DFT results

## bismuth magnesium aluminum oxide BiMg$_{2}$AlO$_{6}$ (R3, no. 146)
DFT-r2SCAN results
density: 5.97 g/cm³
energy above competing phases: 50 meV/atom
cohesive energy: 4.95 eV/atom

## Br$_{2}$I$_{6}$Na$_{6}$Pd (Fm$\bar{3}$m, no. 225)
r2SCAN+rVV10 results
volume: 31.6 Å³/atom

## As$_{2}$SiSr (I$\bar{4}$2d, no. 122)
r2SCANh results
volume: 25.4 Å³/atom

## YCoB2 (Pnma)
DFT-r2SCAN results
largest atomic moment: 0.72 μB
magnetisation: 0.00 T
lead of parallel spins over the best other order: -9 meV per magnetic atom

## CuCd2InSe4 (I-4)
r2SCAN+rVV10 results
net magnetic moment: 0.00 μB/atom

## B$_{2}$H$_{2}$Tb (P$\bar{3}$m1, no. 164)
DFT-PBE results
bulk modulus: 147 GPa

## LaNiN (P42/mmc)
DFT-PBE results
formation energy: -0.84 eV/atom

## iron rhodium germanide FeRhGe (Pnma, no. 62)
DFT-PBE results
formation energy: -0.24 eV/atom